rock-salt ScS by r2SCAN -> average DOS within approximately ±0.4 eV of the Fermi level 0.503 states/eV per atom
tetragonal Al1 C2 Zr1 (110) (space group P4/mmm), film 11.4 angstroms in thickness by WC (remark: doubtful: it includes the strain energy of another functional's geometry) -> surface energy σ 1.25 J m⁻²
rhombohedral Co1 Rh1 (space group R-3m) by PBEsol -> net magnetic moment μ 1.02 μB per atom
tetragonal Ga1 N4 Sc2 Y1 (space group I4/mmm) by PBEsol -> volume per atom 11.7 Å^3/atom
tetragonal Al2 Mn1 Ni1 (110) (space group P4/mmm), film 9.9 angstroms in thickness by PBEsol -> electron work function 4.72 eV
orthorhombic Ag1 Au1 Pd1 Sn1 (100) (space group Pmn2<sub>1</sub>), film 7.0 angstroms in thickness by AM05 -> electron work function 4.63 eV
monoclinic Ge1 Si4 (100) (space group C2/m), H-terminated 16.9 Å slab by PBEsol (remark: doubtful: it includes the strain energy of another functional's geometry) -> excess energy per unit surface area vs. the bulk and free H<sub>2</sub> molecules 0.288 J m⁻²
trigonal As2 Ga3 P1 (space group P3m1) by LDA -> volume per atom 21.6 Å^3/atom
rhombohedral Al8 As1 P6 Sb1 (space group R3m) by PBEsol -> volume per atom 21.7 Å^3/atom
PdAuSn2 (space group P-3m1), (10-10) surface, 14.6 Å film by PBE -> calculated energy gap 0.00 eV
Al3 B1 N4, nanosheet by PBE (remark: doubtful: the cell and its end members may not have kept one structure) -> mixing energy relative to isostructural BN and AlN sheets 196.3 meV atom⁻¹
rhombohedral Bi2 Te3 (space group R-3m), nanosheet, 2 layers thick by PBE+D3(BJ) -> cleaving energy 0.46 J m⁻²